Simulation summary

Within DFT (r2SCAN), the (100) face of Hg3ZnSe4 (space group I-42m, No. 121) (6.0 Å thick film) is found to have a surface energy per unit area of 0.46 J/m2.